We ran PBEsol on Zr5TiSn2 [I4/mmm] (+1.5% shear strain between [001] and [110]) and found that its electronic DOS in a window of about ±0.2 eV centered on the Fermi energy is 1.223 states/eV per atom, its strain energy is 1.099 meV/atom and its shearing stress (τ) is 1.120 GPa.
We ran r2SCAN on La$_2$Al$_3$Ge [Pmm2] (remark: doubtful) and found that its electronic DOS in a window of about ±0.2 eV centered on the Fermi energy is 0.347 states/eV per atom.
We ran HISS on TiMoN [P31m] and found that its electronic DOS in a window of about ±0.2 eV centered on the Fermi energy is 0.322 states/eV per atom.
When Mn$_3$Co$_4$Ge [I4/mmm] is calculated with PBEsol, the electronic DOS in a window of about ±0.2 eV centered on the Fermi energy is 0.583 states/eV per atom, the electron spin polarization in an energy window around E$_F$ is 98.25 %, the polycrystalline shear modulus in the Voigt-Reuss-Hill approximation is 109.7 GPa, the E$_{Hill}$ is 283.7 GPa, the C$_{11}$ is 399.3 GPa and the C$_{12}$ is 103.0 GPa.